Calculated properties

[HSE] TiO(SO4)·H2O (No. 19), (010) slab, terminated by O over Ti, O, O, O, OSH2, O, O, OSH2, O, O, O, Ti, O, O, Ti, O, O, O and OSH2, from the bulk band edges: CBM depth below vacuum = 5.53 eV
[HSE] RhAsO4 (No. 109), (110) slab, terminated by 2 O over RhAs, from the bulk band edges: CBM depth below vacuum = 5.96 eV
[r2SCAN+U] Sr2CoF6 (No. 14), (10-2) slab, terminated by F over F and Sr, from the bulk band edges: CBM depth below vacuum = 2.64 eV
[HSE] Mg2Cd2TeSe3 (No. 5), (001) slab, terminated by half a layer of Se over Mg, from the bulk band edges: CBM depth below vacuum = 4.32 eV
[r2SCAN+rVV10] Sr5As4 (No. 64), (110) slab, terminated by half a layer of Sr over Sr and As, from the bulk band edges: CBM depth below vacuum = 2.23 eV
[r²SCAN] BaZn2V2O8 (P-3), (0001) surface, ending in O over Zn, from the bulk band edges: CBM depth below vacuum = 4.92 eV
[r2SCAN+rVV10] Ba2YInS5 (No. 36), (010) slab, terminated by S over InS, from the bulk band edges: CBM depth below vacuum = 4.20 eV
[r2SCAN+rVV10] Sb2SeS2 (No. 166), (0001) slab, terminated by S over Sb, from the bulk band edges: CBM depth below vacuum = 5.12 eV
[r2SCAN+U] SnVO(PO4) (No. 2), (001) slab, terminated by half a layer of SnO over O, from the bulk band edges: CBM depth below vacuum = 3.98 eV
[r²SCAN] InSiO3 (P-31m), (0001) surface, ending in In over 3 O, from the bulk band edges: CBM depth below vacuum = 2.46 eV
[r2SCAN+U] double perovskite Ba2NiMoO6, (100) slab, terminated by half a layer of Ba over O, from the bulk band edges: CBM depth below vacuum = 1.12 eV
[r²SCAN] Ba2Ag2NiO2Se2 (No. 139), (103) slab, terminated by BaAg over OSe2, from the bulk band edges: CBM depth below vacuum = 3.05 eV
[HSE] MgSe (R3m), (10-14) surface, ending in Se over Mg, from the bulk band edges: CBM depth below vacuum = 2.87 eV
[HSE] BiCuMgS3 (No. 11), (10-1) slab, terminated by Bi over S, from the bulk band edges: CBM depth below vacuum = 2.89 eV
[HSE] MnSO4 (No. 63), (001) slab, terminated by half a layer of Mn over O, from the bulk band edges: CBM depth below vacuum = 0.62 eV
[HSE] perovskite CuSeO3 (Pnma), (101) surface, ending in O over 2 Se, 2 O and 2 O, from the bulk band edges: CBM depth below vacuum = 4.57 eV
[r2SCAN+U] Sr3CaMnO6 (R-3c), (10-11) surface, ending in O over SrCa, from the bulk band edges: CBM depth below vacuum = 1.04 eV
[r²SCAN] CaMgB14 (No. 74), (010) slab, terminated by half a layer of CaMg over B, from the bulk band edges: CBM depth below vacuum = 2.66 eV
[r2SCAN+U] CaNiCoF6 (No. 102), (001) slab, terminated by 2 F over Co, from the bulk band edges: CBM depth below vacuum = 2.33 eV
[r2SCAN+U+rVV10] Mn(OH)Cl (No. 62), (101) slab, terminated by Cl over Cl and H, from the bulk band edges: CBM depth below vacuum = 2.88 eV
[r2SCAN+rVV10] C2H3KS3 (No. 14), (001) slab, terminated by S over H, from the bulk band edges: CBM depth below vacuum = 3.05 eV
[r2SCAN+rVV10] SrGeS3 (C2/m), (100) surface, ending in Sr over 2 S, from the bulk band edges: CBM depth below vacuum = 4.18 eV
[r²SCAN] CuGaTeS (No. 24), (101) slab, terminated by Cu over S, from the bulk band edges: CBM depth below vacuum = 4.29 eV
[r²SCAN] GaVO4 (No. 12), (20-1) slab, terminated by O over V and O, from the bulk band edges: CBM depth below vacuum = 4.28 eV